G0W0 with spin-orbit coupling run on CaY2O4 (space group Fd-3m) finished: calculated electronic band gap = 6.50 eV
r²SCAN+U run on PbVTeO6 (space group P-31c, trigonal) finished: ρ_calc = 6.42 g/cc, energy relative to competing phases = -3 meV per atom
r²SCAN run on BaMg3Sn9 (space group C2/m, monoclinic) finished: magnetization M = 0.00 μ_B/atom
LDA run on C40 NbSi2 (space group P6222), (10-12) surface finished: work function Φ = 4.95 eV; vs experiment: NbSi2 (P6222): work function 4.2 eV